First-principles data

* MnP-type nickel monosilicide (Pnma), at 8 GPa: DFT-PBE near-Fermi-level density of states (DOS, window half-width ≈ 0.2 eV) 0.226 states/eV per atom
* monoclinic Ni$_2$PtTiSi$_4$ (Pm): DFT (LDA) near-Fermi-level density of states (DOS, window half-width ≈ 0.2 eV) 0.447 states/eV per atom
* α-tantalum hemicarbide (P$\bar{3}$m1), +1% biaxial strain in the (0001) plane: LAK near-Fermi-level density of states (DOS, window half-width ≈ 0.2 eV) 0.214 states/eV per atom, Fermi velocity averaged over the Fermi surface 5.467 10⁵ m/s
* Cd2OTe (P3m1): DFT-PBE near-Fermi-level density of states (DOS, window half-width ≈ 0.2 eV) 0.254 states/eV per atom
* tetragonal RbN$_2$ (I4/mmm), +1.5% biaxial strain in the (100) plane: DFT-PBEsol near-Fermi-level density of states (DOS, window half-width ≈ 0.2 eV) 0.655 states/eV per atom, Fermi velocity averaged over the Fermi surface 3.317 10⁵ m/s, total energy per atom referenced to zero strain 1.098 meV/atom, mean biaxial stress (tension positive) 0.618 GPa
* hexagonal AlInSe$_3$ (P6$_3$/mmc): DFT (LDA) (remark: doubtful) near-Fermi-level density of states (DOS, window half-width ≈ 0.2 eV) 0.012 states/eV per atom
* hexagonal ReSTe (P$\bar{6}$m2): DFT (LDA) near-Fermi-level density of states (DOS, window half-width ≈ 0.2 eV) 0.864 states/eV per atom, largest atomic spin magnetic moment 0.000 μ_B
* hcp scandium (P6$_3$/mmc), at 6 GPa: PW91 near-Fermi-level density of states (DOS, window half-width ≈ 0.2 eV) 1.750 states/eV per atom, Fermi velocity averaged over the Fermi surface 2.723 10⁵ m/s
* InVCSn (P3m1), at 1 GPa: DFT-PBE near-Fermi-level density of states (DOS, window half-width ≈ 0.2 eV) 0.632 states/eV per atom, spin polarization around the Fermi energy 35.48 %, largest atomic spin magnetic moment 0.351 μ_B
* orthorhombic Nb$_2$HfN$_3$ (Immm), on the lattice of HfZr2N3: r²SCAN+rVV10 near-Fermi-level density of states (DOS, window half-width ≈ 0.2 eV) 0.311 states/eV per atom
* monoclinic NbTiGe$_2$Si$_2$ (C2): rSCAN near-Fermi-level density of states (DOS, window half-width ≈ 0.2 eV) 0.276 states/eV per atom
* orthorhombic Ni$_3$Pt$_2$Fe$_3$ (Pmmm), +1.5% shear strain between [100] and [010]: DFT-PBE near-Fermi-level density of states (DOS, window half-width ≈ 0.2 eV) 0.699 states/eV per atom, spin polarization around the Fermi energy -49.43 %, largest atomic spin magnetic moment 2.938 μ_B, total energy per atom referenced to zero strain 1.122 meV/atom, shearing stress (τ) 1.893 GPa